Calculated properties

[r2SCAN+rVV10] C12H15Br3 in P-1: volume = 10 Å3/atom
[r²SCAN] RaLaFeO4 in I4mm: TN = 328 K, magnetic ordering temperature in the mean-field approximation = 750 K, ΘCW = -702 K, total magnon bandwidth W_mag = 84 meV, maximum magnon propagation speed = 36 km/s
[r2SCAN + SOC] Fe2Al3 in I4/mmm: magnetocrystalline anisotropy energy per unit volume = 0.27 MJ/m³, magnetic anisotropy ΔE = 0.052 meV per magnetic atom
[r²SCAN] AcAgCr2O8 in P-3m1: electron mass m* in the basal (ab) plane = 3.8 mₑ, me*[001] = 29 mₑ
[r²SCAN] ScMgIrPd in P4mm: ε1 at 633 nm = -11, imaginary part of the dielectric function at 633 nm = 16
[HSE06] CaEu2UO6 in P21/c: calculated energy gap = 0.1 eV
[r²SCAN] BaAg2Au in R3m: density of states at the Fermi level with spin-orbit coupling = 0.30 per eV per atom
[r2SCAN shifted to the HSE06 gap] Li7Cu2N3 in R-3m: calculated excess of the optical onset over the energy gap = 0.68 eV, E_onset (direct absorption, α = 10/μm) = 1.94 eV, ideal solar cell efficiency for a 0.5 μm thick absorber with direct absorption only = 14.8 %